DFT results

| compound | space group | method | site-averaged oxygen 1s XPS binding energy calculated with a core hole [eV] | maximum O 1s BE difference between sites [eV] |
|---|---|---|---|---|
| R-Nb2O5 | C2/m, #12 | r2SCAN, with a core hole | 528.13 | 0.63 |
| Nb2O6Sc | P2_1/c, #14 | r2SCAN, with a core hole | 530.53 | 0.24 |
| spinel MnO4Rh2 | - | r2SCAN, with a core hole | 529.87 | 0.00 |